Formula	Case	Method	Result
second activated complex formed as HF splits the germanium–oxygen bond of Ge(OH)3-OGe(OH)3 (a cluster mimicking GeO2) in aqueous solution	6 further explicit waters, etchant at 1 mol/L, associative path; at this point: H transfer	B3LYP-D4/C-PCM	length of the Ge–O bond to the leaving group 1.959 angstrom; unsigned wavenumber of the imaginary mode 400 cm^-1
second transition state in the aqueous cleavage of the Ge-O bond of Ge(GeH3)2(OH)-OGeH3 (a cluster model of germanium's native oxide) by F⁻	3 further explicit waters, etchant at 1 mol/L, associative path; at this point: Ge-O breaks and H transfer	B3LYP-D4/C-PCM	length of the Ge–O bond to the leaving group 2.271 angstrom; unsigned wavenumber of the imaginary mode 199 cm^-1
the second intermediate in the aqueous cleavage of the Ge-O bond of Ge(OH)3-OGe(OH)3 (a cluster model of GeO2) by HF2⁻	6 further explicit waters, etchant at 1 mol/L, associative path; at this point: adduct	B3LYP-D4/C-PCM	length of the Ge–O bond to the leaving group 2.023 angstrom; Ge–F distance to the incoming group 1.842 angstrom; bond angle between the newly attached and departing groups 176 degrees
the first transition state in the aqueous cleavage of the Ge-O bond of GeH3-OH by acid hydrolysis with H3O⁺	3 further explicit waters, etchant at 1 mol/L, associative path; at this point: Ge-O forms and H transfer	B3LYP-D4/C-PCM	length of the Ge–O bond to the leaving group 1.930 angstrom; unsigned wavenumber of the imaginary mode 300 cm^-1; Ge···O distance for the bond being formed 2.532 angstrom; angle between the incoming and leaving groups at the reaction center 179 degrees
first transition state in the aqueous cleavage of the Ge-O bond of Ge(GeH3)(OH)2-OGeH3 (a cluster model of germanium's native oxide) by HF with H3O⁺	3 further explicit waters, etchant at 1 mol/L, its parts already together, associative path; at this point: Ge-F forms and H transfer	B3LYP-D4/C-PCM	length of the Ge–O bond to the leaving group 1.882 angstrom; unsigned wavenumber of the imaginary mode 59 cm^-1; Ge···F distance for the bond being formed 2.667 angstrom; angle between the incoming and leaving groups at the reaction center 168 degrees
second intermediate in the aqueous cleavage of the Ge-O bond of Ge(OH)3-OSiH3 (a cluster model of SiGe's oxide) by H3PO4	4 further explicit waters, etchant at 1 mol/L, associative path; at this point: adduct	B3LYP-D4/C-PCM	length of the Ge–O bond to the leaving group 2.193 angstrom
TS3 (Ge(OH)-OGeOH + HF, Ge–O cleavage path, GeO cluster model, aq.)	3 further explicit waters, etchant at 1 mol/L, associative path; at this point: H transfer	B3LYP-D4/C-PCM	length of the Ge–O bond to the leaving group 1.953 angstrom; unsigned wavenumber of the imaginary mode 572 cm^-1
first intermediate in the aqueous cleavage of the Ge-O bond of GeF3-OSi(OH)3 (a cluster model of a silicate of Ge) by HF with H3O⁺	3 further explicit waters, etchant at 1 mol/L, its parts already together, associative path; at this point: adduct	B3LYP-D4/C-PCM	length of the Ge–O bond to the leaving group 1.772 angstrom